{"formula": "HfCuGe2", "sg": "P4/nmm, #129", "case": "(100) facet, 5.6 Å thick layer", "xc": "GGA-PBEsol", "work function [eV]": 4.39}
{"formula": "Ti2Al3", "case": "slab cut parallel to the (100) plane, ~8 Å thick ({110} of the parent cubic lattice)", "xc": "EV93", "work function [eV]": 3.32}
{"formula": "Cu2SiSe4", "sg": "I-42m, #121", "case": "(101) facet, 9.5 Å thick layer", "xc": "r²SCAN+SOC", "work function [eV]": 5.67}
{"formula": "PtAgO2", "sg": "C2/m, #12", "case": "(010) facet, 7.7 Å thick layer", "xc": "optB86b-vdW", "work function [eV]": 5.42}
{"formula": "holmium dodecaboride", "sg": "Fm-3m, #225", "case": "(001) facet, 7.4 Å thick layer", "xc": "r²SCAN", "work function [eV]": 5.24, "expt.": "HoB12 (phase not stated): work function 4.43 eV (compact sample, effective value at 1900 K, thermionic emission)"}
{"formula": "Pd2Au6Al", "sg": "C2/m, #12", "case": "(100) facet, 14.1 Å thick layer", "xc": "r²SCAN+SOC", "work function [eV]": 5.02}
{"formula": "Pt2PdTe6", "case": "slab cut parallel to the (11-20) plane, ~10 Å thick ({10-10} of the parent hexagonal lattice)", "xc": "r²SCAN", "work function [eV]": 4.96}
{"formula": "NiCuZnAl", "sg": "F-43m, #216", "case": "(110) facet, 8.2 Å thick layer", "xc": "LDA", "work function [eV]": 4.76}
{"formula": "Ta4Cr", "case": "slab cut parallel to the (100) plane, ~7 Å thick ({210} of the parent cubic lattice)", "xc": "r²SCAN", "work function [eV]": 4.00}
{"formula": "Pd8Si2S", "sg": "C2/m", "case": "(110) surface, 11.5 Å film", "xc": "GGA-PBEsol", "work function [eV]": 4.64}
{"formula": "Cs2KNiF6", "sg": "Fm-3m, #225", "case": "(110) facet, 12.5 Å thick layer", "xc": "WC", "remark": "doubtful", "work function [eV]": 4.98}
{"formula": "InTeS", "sg": "Cmcm", "case": "(100) surface, 7.8 Å film", "xc": "HSE12s+SOC", "work function [eV]": 5.26}
{"formula": "Pd2ZnIn2", "sg": "P4/mbm, #127", "case": "(100) facet, 3.4 Å thick layer", "xc": "GGA-PBEsol", "work function [eV]": 4.33}
{"formula": "BaIrGe", "sg": "P213", "case": "(001) surface, 10.1 Å film", "xc": "HSE", "work function [eV]": 2.70}
{"formula": "LaAu2Ag2", "sg": "I4/mmm, #139", "case": "(101) facet, 11.5 Å thick layer", "xc": "r²SCAN+SOC", "work function [eV]": 4.16}
{"formula": "CrIr2", "sg": "Cmcm", "case": "(001) surface, 6.4 Å film", "xc": "GGA-PBEsol", "work function [eV]": 5.28}
{"formula": "HfZr3CN3", "sg": "P4mm", "case": "(110) surface, 6.9 Å film", "xc": "r²SCAN", "work function [eV]": 2.34}
{"formula": "Au2Zn2In", "sg": "P4/mbm, #127", "case": "(100) facet, 11.7 Å thick layer", "xc": "rev-vdW-DF2", "work function [eV]": 4.75}
{"formula": "HfVGa", "sg": "P4/nmm, #129", "case": "(100) facet, 7.4 Å thick layer", "xc": "HISS", "work function [eV]": 3.76}
{"formula": "Hf2Ti2N3", "sg": "C2/m, #12", "case": "(001) facet, 10.1 Å thick layer", "xc": "r²SCAN+rVV10+SOC", "work function [eV]": 3.59}
{"formula": "iron digermanide", "case": "slab cut parallel to the (100) plane, around 9 Å in thickness", "xc": "r²SCAN", "remark": "doubtful", "work function [eV]": 4.89}
{"formula": "SrRhZnIn", "sg": "R3m, #160", "case": "(11-20) facet, 6.6 Å thick layer", "xc": "HSE", "work function [eV]": 3.38}
{"formula": "Au8Ag3", "sg": "C2/m", "case": "(100) surface, 13.2 Å film", "xc": "HSE", "work function [eV]": 4.73}
{"formula": "Pd8Al2Sb", "sg": "C2/m, #12", "case": "(110) facet, 11.6 Å thick layer", "xc": "SG4", "work function [eV]": 4.41}